Relaxed structures from a DFT study of interstitial O in amorphous In-Ga-Zn oxide (In:Ga:Zn = 1:4:1)

They can include metastable forms and reference structures, such as a clean host or a free molecule. Learned potentials proposed many of the starting structures, and made any amorphous part.

A periodic cell (Ga48In12O102Zn12), relaxed in r2SCAN:
174
Lattice="12.9534 0 0 0 12.9534 0 0 0 12.9534" pbc="T T T"
O 12.186 5.184 0.006
O 4.708 5.382 0.077
O 1.674 8.844 0.32
Ga 0.245 9.999 0.309
O 8.733 9.142 0.513
O 4.318 0.364 0.649
O 9.885 6.542 0.758
O 2.84 3.181 1.043
Ga 2.924 5.177 1.004
O 7.283 6.391 1.309
Zn 10.508 8.313 1.363
O 1.448 0.229 1.472
Zn 7.26 10.062 1.456
In 7.193 1.742 1.587
O 5.986 3.421 1.721
O 10.277 3.712 1.74
Zn 5.414 6.659 1.678
Ga 9.666 12.478 1.671
O 9.176 1.296 1.946
Zn 2.791 8.591 1.948
In 3.156 12.101 1.919
In 12.379 4.653 1.953
O 3.533 6.714 2.042
O 0.513 10.721 2.008
O 11.361 0.112 2.177
O 12.713 2.65 2.28
O 1.459 5.125 2.333
O 3.713 10.244 2.364
O 8.225 11.559 2.35
Ga 10.921 2.006 2.516
In 1.793 2.128 2.612
In 9.217 5.44 2.587
O 6.316 9.008 2.818
Ga 12.933 12.374 2.83
O 11.168 8.908 3.014
O 1.462 8.004 3.248
O 3.476 0.701 3.301
O 6.532 0.812 3.4
Zn 6.12 4.384 3.418
O 11.278 5.711 3.365
O 8.872 7.331 3.54
Ga 1.906 6.297 3.7
In 0.095 9.423 3.708
Ga 7.112 7.7 3.834
O 8.017 4.15 3.893
O 5.847 6.327 3.879
Zn 4.881 9.908 3.904
Ga 7.625 12.318 3.921
O 0.89 0.574 3.982
Ga 4.951 1.47 4.077
O 4.742 3.266 4.224
O 12.332 11.338 4.335
O 11.099 2.096 4.365
Ga 10.006 8.54 4.372
O 1.793 3.03 4.559
O 3.241 5.611 4.802
Zn 0.051 2.118 4.889
O 6.498 11.213 4.876
O 9.074 12.786 4.946
Ga 11.843 6.1 5.04
O 9.151 10.021 5.011
Zn 2.537 12.924 5.006
O 4.012 8.459 5.091
Ga 3.28 3.807 5.258
O 0.724 6.178 5.282
Ga 4.616 6.734 5.288
O 3.576 11.141 5.251
Ga 10.084 1.284 5.613
O 11.156 7.743 5.599
O 7.16 8.183 5.646
Ga 8.033 3.829 5.728
O 1.04 9.668 5.712
O 4.351 0.933 5.794
Ga 2.868 9.58 6.05
Ga 0.105 11.286 6.03
Ga 7.458 9.97 6.057
Ga 9.942 11.423 6.09
O 11.349 4.903 6.322
O 8.422 5.485 6.434
In 5.133 11.969 6.463
O 1.344 12.552 6.544
O 9.226 2.587 6.556
O 6.666 2.864 6.55
O 10.754 0.073 6.841
O 12.655 2.085 6.826
O 5.366 6.037 6.821
O 11.506 10.585 6.768
O 3.823 3.571 7.016
Ga 5.038 2.125 7.131
Ga 1.253 6.115 7.079
O 5.869 10.109 7.123
In 7.13 6.893 7.338
O 8.604 10.862 7.311
Ga 12.185 3.724 7.483
In 11.674 8.712 7.477
O 6.269 0.513 7.6
Ga 0.651 0.792 7.743
O 0.96 4.376 7.735
O 2.923 6.347 7.693
In 9.98 5.686 7.796
O 2.955 9.357 7.894
O 0.12 7.247 8.025
In 7.901 1.78 8.084
Ga 4.382 5.183 8.265
O 10.115 7.699 8.361
O 4.229 11.998 8.375
O 12.674 12.483 8.688
Ga 10.918 0.173 8.781
O 7.265 8.452 8.755
O 11.151 4.364 8.857
Ga 6.092 9.837 8.898
O 9.063 0.155 9.015
O 4.272 1.554 9.047
O 5.907 4.029 8.963
Zn 3.388 7.74 8.994
O 1.569 1.676 9.093
Ga 1.867 3.574 9.126
O 8.226 6.101 9.081
Ga 3.267 10.657 9.139
Ga 8.559 11.331 9.097
O 8.576 3.273 9.416
Ga 5.657 12.938 9.361
O 11.421 1.836 9.512
O 12.518 9.546 9.455
O 3.452 4.175 9.682
O 4.814 6.579 9.655
Ga 8.823 7.983 9.705
O 6.8 11.393 9.654
Ga 7.429 4.654 9.849
Ga 0.213 7.86 9.803
O 1.994 11.738 9.878
Ga 2.945 0.448 10.048
O 6.724 1.453 10.063
Ga 4.879 2.967 10.087
Ga 10.302 3.217 10.078
O 4.652 9.636 10.08
O 9.124 9.874 10.118
Ga 12.952 11.254 10.105
O 1.952 7.994 10.339
O 11.036 11.901 10.461
O 0.729 3.836 10.591
Zn 0.099 2.031 10.703
O 12.347 6.644 10.912
O 4.582 12.63 10.903
O 10.07 4.457 11.444
Ga 5.33 6.482 11.443
O 9.416 7.383 11.375
Ga 7.764 1.516 11.542
O 6.696 5.129 11.458
O 2.297 1.234 11.638
O 9.621 1.677 11.59
Ga 0.483 5.281 11.65
Ga 10.804 0.246 11.78
O 6.666 7.902 11.772
Ga 5.375 9.265 11.821
O 4.933 2.76 11.916
In 10.025 10.105 11.929
Ga 10.753 6.114 12.004
O 0.38 11.289 11.96
Ga 2.395 7.7 12.078
O 12.322 1.142 12.199
O 4.196 7.916 12.274
O 2.029 5.908 12.439
Ga 5.498 12.41 12.473
Zn 0.92 0.088 12.607
O 7.669 2.975 12.738
O 7.06 0.361 12.84
Ga 3.547 1.926 12.833
Zn 9.617 3.336 12.942
Ga 6.046 4.038 12.899
Ga 8.166 7.39 12.909
O 11.591 9.177 12.911
O 5.855 10.637 12.923
O 9.95 11.972 12.896

A periodic cell (Ga48In12O103Zn12), relaxed in r2SCAN:
175
Lattice="12.9534 0 0 0 12.9534 0 0 0 12.9534" pbc="T T T"
Zn 9.601 3.32 0.006
O 4.696 5.39 0.061
O 1.664 8.831 0.347
Ga 0.25 10.001 0.322
O 8.741 9.164 0.5
O 4.346 0.394 0.639
O 9.918 6.567 0.755
O 2.791 3.215 1.041
Ga 2.913 5.195 1.02
O 7.29 6.404 1.276
Zn 10.501 8.354 1.373
O 1.487 0.239 1.544
Zn 7.255 10.057 1.465
In 7.175 1.703 1.567
O 6.006 3.4 1.706
O 10.275 3.711 1.725
Zn 5.422 6.675 1.677
Ga 9.685 12.479 1.712
In 12.357 4.636 1.914
O 9.167 1.296 1.958
O 3.54 6.734 2.024
Zn 2.81 8.622 1.962
O 0.473 10.742 2.006
In 3.255 12.184 2.016
O 11.371 0.137 2.221
O 1.411 5.188 2.317
O 12.705 2.661 2.369
O 3.735 10.278 2.364
O 8.248 11.531 2.355
In 9.19 5.463 2.55
Ga 10.904 2.016 2.555
In 1.846 2.187 2.707
O 6.316 8.985 2.821
Ga 0.024 12.423 2.843
O 11.167 8.908 3.039
O 6.45 0.717 3.294
O 3.527 0.798 3.345
O 11.262 5.704 3.338
O 1.478 8.052 3.266
Zn 6.02 4.348 3.433
O 8.855 7.348 3.519
Ga 1.843 6.331 3.713
In 0.095 9.462 3.703
O 7.982 4.233 3.789
O 4.364 3.362 3.882
O 5.815 6.324 3.881
Ga 7.098 7.683 3.863
Zn 4.891 9.923 3.906
Ga 7.591 12.311 3.894
O 0.899 0.626 4.032
Ga 5.06 1.653 4.152
O 12.366 11.375 4.343
O 10.999 2.119 4.419
Ga 9.988 8.528 4.38
O 1.635 3.15 4.616
Zn 12.92 2.135 4.903
O 3.16 5.695 4.857
O 6.494 11.184 4.865
O 9.061 12.749 4.916
Zn 2.57 0.047 5.036
Ga 11.796 6.069 5.023
O 9.134 9.997 5.039
O 4.024 8.495 5.1
Ga 3.187 3.863 5.229
O 3.566 11.164 5.247
O 0.662 6.215 5.287
Ga 4.594 6.762 5.276
O 6.345 2.663 5.454
Ga 9.964 1.279 5.635
Ga 7.871 3.76 5.594
O 11.086 7.689 5.622
O 7.166 8.13 5.685
O 1.026 9.66 5.735
O 4.304 0.957 5.796
Ga 2.865 9.608 6.05
Ga 0.123 11.294 6.04
Ga 7.444 9.934 6.062
Ga 9.912 11.421 6.099
O 11.335 4.855 6.319
In 5.146 12.001 6.423
O 8.942 2.502 6.54
O 8.32 5.354 6.455
O 1.359 12.554 6.562
O 11.493 10.602 6.749
O 5.319 6.04 6.822
O 10.615 0.103 6.917
O 12.618 2.059 6.866
Ga 5.176 2.224 6.932
O 3.854 3.614 6.951
Ga 1.214 6.133 7.07
O 5.857 10.107 7.103
O 8.579 10.865 7.322
In 7.103 6.808 7.387
O 6.29 0.579 7.546
Ga 12.21 3.717 7.503
In 11.665 8.718 7.453
O 0.979 4.377 7.732
In 9.956 5.653 7.737
O 2.863 6.393 7.721
Ga 0.655 0.78 7.764
O 6.477 3.308 7.886
O 2.931 9.373 7.896
O 0.068 7.228 8.04
In 7.951 1.681 8.244
Ga 4.289 5.231 8.222
O 10.114 7.68 8.33
O 4.255 11.986 8.329
O 12.668 12.436 8.666
Ga 10.934 0.134 8.833
O 7.255 8.413 8.755
O 11.128 4.326 8.864
Ga 6.08 9.815 8.87
Zn 3.37 7.779 9.024
O 4.249 1.5 9.146
O 1.567 1.671 9.111
Ga 1.907 3.553 9.108
O 6.062 4.078 9.055
O 8.3 6.068 9.118
Ga 3.278 10.681 9.119
Ga 8.532 11.299 9.109
O 9.086 0.107 9.184
Ga 5.606 12.943 9.327
O 12.505 9.543 9.459
O 11.496 1.776 9.592
O 8.639 3.154 9.565
O 3.53 4.131 9.62
O 4.788 6.56 9.638
O 6.77 11.387 9.62
Ga 8.844 7.985 9.679
Ga 0.175 7.852 9.81
O 2 11.75 9.866
Ga 2.949 0.446 10.112
O 6.693 1.418 10.11
Ga 4.94 2.9 10.101
Ga 10.385 3.145 10.117
O 4.639 9.611 10.053
O 9.135 9.864 10.12
Ga 0.031 11.241 10.118
Ga 7.985 4.716 10.291
O 1.911 7.962 10.354
O 11.096 11.886 10.527
O 0.768 3.84 10.566
Zn 0.223 2.003 10.78
O 12.314 6.641 10.949
O 4.565 12.539 10.904
O 9.793 4.556 11.36
Ga 5.315 6.481 11.425
O 9.38 7.376 11.368
Ga 7.811 1.49 11.543
O 6.676 5.117 11.469
Ga 0.463 5.261 11.642
O 2.278 1.24 11.679
O 9.686 1.693 11.659
Ga 10.873 0.249 11.839
O 6.642 7.904 11.76
Ga 5.354 9.271 11.809
O 4.916 2.774 11.933
In 10.052 10.144 11.924
Ga 10.72 6.131 12.007
O 0.435 11.279 11.97
Ga 2.368 7.695 12.094
O 4.171 7.915 12.237
O 12.38 1.147 12.266
O 1.973 5.909 12.467
Ga 5.503 12.402 12.464
Zn 0.952 0.051 12.694
O 7.666 2.969 12.698
O 7.089 0.329 12.819
O 12.076 4.972 12.846
Ga 3.535 1.952 12.87
Ga 6.027 4.034 12.914
Ga 8.147 7.436 12.902
O 11.595 9.18 12.904
O 5.856 10.626 12.921
O 9.987 11.985 12.934

A periodic cell (Ga48In12O103Zn12), relaxed in HSE06:
175
Lattice="12.9534 0 0 0 12.9534 0 0 0 12.9534" pbc="T T T"
Zn 9.597 3.306 0.018
O 4.696 5.386 0.062
O 1.655 8.831 0.33
Ga 0.244 10.002 0.307
O 8.74 9.172 0.494
O 4.336 0.384 0.628
O 9.92 6.58 0.765
Ga 2.906 5.195 1.024
O 2.791 3.206 1.054
O 7.293 6.426 1.28
Zn 10.504 8.372 1.372
O 1.479 0.219 1.548
Zn 7.262 10.066 1.475
In 7.184 1.702 1.555
O 6.039 3.401 1.705
O 10.281 3.716 1.731
Zn 5.421 6.66 1.675
Ga 9.689 12.496 1.704
O 9.172 1.31 1.941
In 12.362 4.633 1.926
O 3.537 6.734 2.009
Zn 2.793 8.621 1.953
O 0.447 10.736 1.993
In 3.25 12.183 1.997
O 11.364 0.142 2.238
O 1.404 5.198 2.317
O 12.704 2.664 2.37
O 3.712 10.288 2.37
O 8.261 11.549 2.356
Ga 10.905 2.024 2.569
In 9.22 5.481 2.559
In 1.831 2.166 2.701
O 6.334 9.005 2.847
Ga 0.017 12.415 2.843
O 11.185 8.882 3.051
O 6.461 0.72 3.275
O 3.516 0.785 3.323
O 1.472 8.048 3.267
O 11.275 5.693 3.351
Zn 6.061 4.325 3.459
O 8.861 7.356 3.525
Ga 1.836 6.332 3.715
In 0.104 9.464 3.691
O 8.029 4.271 3.801
O 4.379 3.349 3.865
O 5.823 6.326 3.882
Ga 7.104 7.685 3.869
Zn 4.883 9.922 3.905
Ga 7.603 12.321 3.896
O 0.903 0.612 4.026
Ga 5.048 1.636 4.099
O 12.38 11.362 4.337
O 10.998 2.112 4.43
Ga 9.997 8.528 4.385
O 1.65 3.13 4.6
O 3.166 5.69 4.835
Zn 12.929 2.116 4.91
O 6.516 11.204 4.876
O 9.064 12.75 4.929
Zn 2.583 0.042 5.04
Ga 11.796 6.075 5.035
O 9.153 10.002 5.038
O 4.031 8.492 5.105
Ga 3.198 3.859 5.199
O 0.663 6.206 5.295
Ga 4.593 6.759 5.269
O 3.589 11.17 5.265
O 6.385 2.712 5.399
Ga 9.967 1.271 5.647
Ga 7.919 3.774 5.596
O 11.083 7.689 5.634
O 7.194 8.133 5.69
O 1.057 9.675 5.71
O 4.348 0.958 5.754
Ga 0.138 11.286 6.03
Ga 2.885 9.613 6.055
Ga 7.462 9.939 6.056
Ga 9.928 11.415 6.102
O 11.329 4.874 6.336
In 5.17 12.009 6.423
O 8.329 5.358 6.481
O 8.942 2.488 6.556
O 1.346 12.567 6.559
O 11.515 10.586 6.741
Ga 5.231 2.256 6.847
O 5.316 6.069 6.827
O 10.64 0.09 6.908
O 12.623 2.065 6.874
O 3.885 3.611 6.91
Ga 1.202 6.129 7.08
O 5.884 10.118 7.096
O 8.61 10.843 7.328
In 7.104 6.813 7.384
O 6.277 0.614 7.539
Ga 12.192 3.717 7.502
In 11.65 8.716 7.464
O 2.857 6.373 7.708
Ga 0.653 0.781 7.774
O 0.949 4.385 7.757
In 9.953 5.663 7.755
O 6.471 3.307 7.892
O 2.95 9.373 7.898
O 0.066 7.242 8.04
Ga 4.289 5.217 8.211
In 7.934 1.694 8.264
O 4.281 11.97 8.317
O 10.12 7.675 8.352
O 12.67 12.442 8.681
Ga 10.933 0.133 8.825
O 7.253 8.405 8.758
O 11.091 4.302 8.855
Ga 6.091 9.822 8.86
O 5.993 4.056 9.004
Zn 3.352 7.758 9.016
O 1.537 1.679 9.129
Ga 1.868 3.554 9.13
O 8.297 6.067 9.124
Ga 3.3 10.681 9.117
Ga 8.537 11.3 9.105
O 9.086 0.109 9.151
O 4.211 1.468 9.203
Ga 5.59 12.949 9.326
O 12.502 9.539 9.463
O 11.471 1.77 9.598
O 8.603 3.161 9.602
O 3.498 4.122 9.598
O 4.766 6.541 9.646
O 6.777 11.395 9.597
Ga 8.837 7.986 9.687
Ga 0.165 7.849 9.814
O 2.011 11.739 9.859
O 4.659 9.614 10.047
O 6.686 1.404 10.107
Ga 4.893 2.901 10.091
Ga 10.357 3.131 10.116
O 9.124 9.866 10.137
Ga 0.025 11.235 10.114
Ga 2.944 0.422 10.156
Ga 8.029 4.749 10.343
O 1.898 7.939 10.355
O 11.08 11.887 10.517
O 0.747 3.845 10.592
Zn 0.204 2.001 10.773
O 4.566 12.5 10.91
O 12.304 6.641 10.956
O 9.802 4.554 11.372
Ga 5.315 6.479 11.421
O 9.357 7.35 11.373
Ga 7.794 1.502 11.537
O 6.669 5.111 11.466
O 2.273 1.228 11.702
O 9.67 1.689 11.652
Ga 0.453 5.27 11.659
Ga 10.859 0.252 11.818
O 6.634 7.901 11.765
Ga 5.354 9.268 11.802
O 4.9 2.781 11.926
In 10.036 10.162 11.932
Ga 10.718 6.137 12.025
O 0.433 11.28 11.957
Ga 2.369 7.69 12.09
O 4.167 7.917 12.223
O 12.361 1.142 12.257
O 1.968 5.909 12.473
Ga 5.504 12.392 12.464
Zn 0.927 0.055 12.7
O 7.662 2.971 12.691
O 7.075 0.342 12.816
Ga 3.533 1.952 12.876
Ga 6.02 4.029 12.91
O 12.078 5.001 12.873
Ga 8.14 7.446 12.908
O 11.581 9.202 12.895
O 5.856 10.619 12.919
O 9.987 11.995 12.93

A periodic cell (Ga48In12O102Zn12), relaxed in HSE06:
174
Lattice="12.9534 0 0 0 12.9534 0 0 0 12.9534" pbc="T T T"
O 12.188 5.217 0.03
O 4.702 5.377 0.076
O 1.654 8.836 0.307
Ga 0.235 10 0.29
O 8.728 9.143 0.512
O 4.312 0.359 0.636
O 9.877 6.544 0.77
Ga 2.913 5.181 1.005
O 2.838 3.175 1.054
O 7.273 6.415 1.317
Zn 10.511 8.318 1.366
O 1.457 0.214 1.473
Zn 7.264 10.073 1.467
In 7.198 1.739 1.575
O 6.011 3.42 1.713
O 10.28 3.714 1.748
Zn 5.403 6.654 1.665
Ga 9.673 12.494 1.664
O 9.179 1.308 1.932
Zn 2.769 8.593 1.937
In 3.172 12.114 1.918
In 12.384 4.651 1.959
O 3.526 6.716 2.028
O 0.481 10.718 1.989
O 11.36 0.121 2.187
O 12.718 2.656 2.285
O 1.453 5.136 2.335
O 3.688 10.257 2.367
O 8.241 11.574 2.352
Ga 10.925 2.013 2.526
In 1.789 2.115 2.61
In 9.244 5.443 2.606
O 6.331 9.03 2.844
Ga 12.933 12.373 2.823
O 11.189 8.867 3.032
O 3.487 0.7 3.295
O 1.462 8.004 3.256
O 6.542 0.814 3.385
Zn 6.144 4.383 3.418
O 11.29 5.693 3.377
O 8.874 7.327 3.546
Ga 1.899 6.298 3.703
In 0.106 9.432 3.689
Ga 7.115 7.7 3.835
O 8.037 4.171 3.908
O 5.848 6.332 3.882
Zn 4.865 9.9 3.899
Ga 7.643 12.329 3.922
O 0.904 0.565 3.971
Ga 4.962 1.466 4.064
O 4.764 3.26 4.221
O 12.351 11.332 4.324
O 11.106 2.087 4.371
Ga 10.011 8.53 4.381
O 1.815 3.014 4.547
O 3.243 5.61 4.791
Zn 0.065 2.102 4.893
O 6.528 11.235 4.892
Ga 11.841 6.102 5.05
O 9.171 10.021 5.011
O 9.088 12.783 4.953
Zn 2.554 12.926 5.014
O 4.018 8.457 5.099
Ga 3.296 3.805 5.239
O 0.721 6.174 5.289
Ga 4.615 6.732 5.285
O 3.6 11.144 5.264
Ga 10.096 1.274 5.62
O 11.136 7.728 5.622
O 7.187 8.184 5.648
Ga 8.053 3.83 5.737
O 1.069 9.684 5.684
O 4.379 0.928 5.78
Ga 0.121 11.279 6.016
Ga 2.884 9.586 6.054
Ga 7.478 9.973 6.05
Ga 9.958 11.416 6.094
O 11.341 4.912 6.33
O 8.422 5.482 6.453
In 5.159 11.97 6.461
O 1.332 12.565 6.537
O 9.225 2.567 6.556
O 6.684 2.879 6.565
O 10.772 0.062 6.839
O 12.662 2.093 6.831
O 5.36 6.067 6.832
O 11.528 10.568 6.752
O 3.844 3.569 6.993
Ga 5.056 2.13 7.111
Ga 1.238 6.116 7.087
O 5.899 10.116 7.118
In 7.132 6.9 7.331
O 8.636 10.838 7.316
Ga 12.171 3.726 7.48
In 11.655 8.711 7.488
O 6.263 0.537 7.599
Ga 0.649 0.794 7.749
O 2.911 6.338 7.686
O 0.934 4.388 7.757
In 9.976 5.696 7.801
O 2.971 9.365 7.895
O 0.113 7.262 8.024
In 7.901 1.782 8.091
Ga 4.372 5.184 8.26
O 10.118 7.691 8.384
O 4.263 11.984 8.362
O 12.676 12.494 8.7
Ga 10.918 0.178 8.779
O 11.12 4.354 8.842
O 7.262 8.443 8.761
Ga 6.104 9.842 8.89
O 9.065 0.15 8.986
O 5.884 4.027 8.968
Zn 3.365 7.731 8.989
O 4.256 1.542 9.059
O 1.552 1.686 9.101
Ga 1.835 3.579 9.143
O 8.214 6.097 9.073
Ga 3.288 10.665 9.134
Ga 8.569 11.327 9.095
O 8.556 3.272 9.429
Ga 5.658 12.941 9.356
O 11.4 1.839 9.519
O 12.514 9.545 9.454
O 6.812 11.397 9.635
O 3.432 4.167 9.661
O 4.788 6.569 9.665
Ga 8.815 7.977 9.715
Ga 7.406 4.657 9.838
Ga 0.196 7.858 9.805
O 2.01 11.744 9.86
Ga 2.947 0.449 10.062
O 6.727 1.44 10.059
Ga 4.847 2.968 10.079
Ga 10.283 3.223 10.076
O 4.669 9.647 10.076
O 9.119 9.872 10.136
Ga 12.944 11.252 10.098
O 1.933 7.975 10.34
O 11.025 11.908 10.447
O 0.715 3.842 10.613
Zn 0.081 2.033 10.699
O 12.333 6.643 10.916
O 4.586 12.619 10.897
Ga 5.322 6.481 11.442
O 9.393 7.359 11.383
Ga 7.754 1.515 11.539
O 10.102 4.438 11.461
O 6.679 5.123 11.45
O 2.301 1.229 11.645
O 9.606 1.663 11.59
Ga 0.467 5.291 11.661
Ga 10.796 0.244 11.765
O 6.651 7.898 11.782
Ga 5.371 9.263 11.816
O 4.916 2.764 11.907
In 9.998 10.11 11.946
O 0.389 11.283 11.94
Ga 10.74 6.109 12.018
Ga 2.389 7.695 12.073
O 12.316 1.126 12.189
O 4.185 7.921 12.261
O 2.019 5.907 12.442
Ga 5.494 12.405 12.467
Zn 0.915 0.085 12.608
O 7.661 2.971 12.728
O 7.046 0.368 12.84
Ga 3.542 1.928 12.835
Zn 9.609 3.321 12.948
Ga 6.037 4.032 12.89
Ga 8.157 7.393 12.918
O 11.572 9.197 12.907
O 5.847 10.636 12.917
O 9.956 11.975 12.895

A periodic cell (Ga48In12O103Zn12, charge -1, net moment 1 μB), relaxed in r2SCAN:
175
Lattice="12.9534 0 0 0 12.9534 0 0 0 12.9534" pbc="T T T"
Zn 9.555 3.414 0.049
O 1.93 8.881 0.138
Ga 0.376 9.913 0.276
O 8.863 9.286 0.36
O 4.733 5.183 0.621
O 4.346 0.375 0.683
O 9.758 6.582 0.813
O 2.699 3.075 1.025
Ga 2.906 5.067 1.092
O 6.746 7.838 1.051
Zn 10.506 8.415 1.314
Zn 7.264 9.936 1.371
O 1.48 0.12 1.549
Zn 5.185 6.869 1.5
O 6.349 3.348 1.582
In 7.149 1.515 1.738
Ga 9.669 12.403 1.677
O 10.279 3.704 1.764
O 9.19 1.263 1.873
In 12.401 4.558 1.927
O 3.324 6.848 2.007
Zn 2.67 8.727 1.989
O 0.482 10.607 2.01
In 3.293 12.156 2.061
O 11.353 0.041 2.223
O 12.662 2.567 2.33
O 1.431 5.074 2.329
O 8.188 11.517 2.333
O 3.748 10.254 2.452
Ga 10.896 1.918 2.558
In 1.806 2.048 2.674
In 9.376 5.373 2.779
Ga 0.012 12.309 2.829
O 10.972 9.035 3.005
O 6.476 9.219 3.033
O 1.234 8.007 3.121
Zn 5.998 4.38 3.224
O 3.532 0.745 3.422
O 11.372 5.673 3.394
O 6.455 0.615 3.467
Ga 1.885 6.377 3.578
O 5.775 6.387 3.595
O 8.813 7.253 3.606
O 4.442 3.298 3.769
In 12.881 9.394 3.761
O 7.929 4.281 3.862
Ga 7.061 7.7 3.903
O 0.859 0.539 4.021
Zn 4.891 9.994 4.043
Ga 7.572 12.113 3.984
Ga 5.078 1.619 4.303
O 12.284 11.334 4.346
O 10.939 2.07 4.423
Ga 9.929 8.521 4.402
O 1.603 3.071 4.52
O 3.204 5.648 4.643
Zn 12.886 2.056 4.897
O 9.08 12.666 4.893
Ga 3.165 3.831 5.027
O 3.933 8.454 5.032
O 6.46 11.086 5.026
Zn 2.576 0.012 5.087
Ga 11.873 6.103 5.093
Ga 4.609 6.743 5.113
O 0.742 6.183 5.257
O 9.047 9.84 5.27
O 3.58 11.143 5.321
O 11.277 7.823 5.492
O 6.247 2.66 5.612
Ga 9.877 1.253 5.659
Ga 7.729 3.78 5.654
O 6.897 8.04 5.708
O 0.984 9.673 5.705
O 4.284 0.909 5.894
Ga 2.817 9.584 6.037
Ga 0.061 11.301 6.041
Ga 9.849 11.396 6.165
O 11.274 4.956 6.383
O 5.403 5.747 6.444
Ga 7.387 9.735 6.406
O 8.853 2.502 6.547
In 5.171 11.966 6.557
O 1.29 12.573 6.553
O 8.193 5.282 6.654
O 3.64 3.524 6.784
O 11.455 10.591 6.805
O 10.618 0.112 6.912
O 12.611 2.137 6.859
Ga 1.304 6.163 7.025
Ga 5.053 2.205 7.115
O 8.439 11.082 7.337
O 5.756 10.076 7.356
Ga 12.229 3.81 7.495
O 3.022 6.428 7.462
In 6.886 6.722 7.53
In 11.71 8.687 7.469
O 6.277 0.607 7.648
Ga 0.622 0.829 7.756
O 0.982 4.47 7.781
Ga 4.301 5.039 7.806
In 9.796 5.531 7.935
O 2.842 9.388 7.871
O 0.238 7.314 8
In 7.795 1.923 8.32
O 5.924 3.427 8.29
O 10.239 7.556 8.348
O 7.596 8.584 8.274
O 4.14 12.133 8.383
O 12.637 12.497 8.668
Ga 10.894 0.189 8.834
Zn 3.498 7.766 8.827
O 11.187 4.338 8.916
O 5.218 6.745 9.05
O 1.548 1.732 9.083
Ga 1.949 3.602 9.112
Ga 6.204 9.641 9.126
Ga 3.257 10.706 9.073
Ga 8.479 11.434 9.136
O 9.059 0.24 9.204
O 4.221 1.606 9.226
Ga 5.597 0.026 9.397
O 3.578 4.323 9.426
O 8.191 6.175 9.367
O 8.634 3.421 9.521
O 12.611 9.538 9.499
Ga 8.922 8.065 9.598
O 11.465 1.795 9.67
O 6.74 11.386 9.721
Ga 0.367 7.864 9.791
O 1.966 11.772 9.843
Ga 5.05 3.15 9.998
O 9.238 9.95 9.986
Ga 2.95 0.471 10.051
Ga 10.357 3.189 10.14
O 4.477 9.667 10.056
Ga 0.066 11.281 10.099
O 6.716 1.451 10.15
O 2.13 7.736 10.286
O 11.12 11.919 10.535
O 0.873 3.841 10.635
Ga 7.965 4.801 10.738
Zn 0.242 2.015 10.797
O 5.984 4.683 10.803
Ga 5.864 6.686 10.836
O 6.703 8.522 10.769
O 12.459 6.658 10.908
O 4.556 12.579 10.944
O 9.681 7.626 11.331
O 9.929 4.636 11.425
Ga 7.795 1.611 11.572
O 2.209 1.161 11.652
O 9.658 1.774 11.717
Ga 0.555 5.3 11.664
Ga 5.329 9.341 11.736
Ga 10.847 0.297 11.838
In 10.227 10.138 11.789
O 4.805 2.707 11.892
O 7.323 6.19 12.04
Ga 10.83 6.245 11.99
Ga 2.659 7.562 12.039
O 4.528 7.649 12.031
O 0.415 11.251 11.974
O 12.364 1.169 12.294
O 7.681 3.379 12.256
O 2.116 5.838 12.48
Ga 5.504 12.43 12.477
Zn 0.908 0.015 12.692
O 7.056 0.467 12.847
Ga 3.475 1.871 12.817
Ga 5.887 3.982 12.782
Ga 8.317 7.537 12.806
O 12.164 5.184 12.928
O 11.709 9.105 12.881
O 5.807 10.639 12.93
O 9.98 11.976 12.886
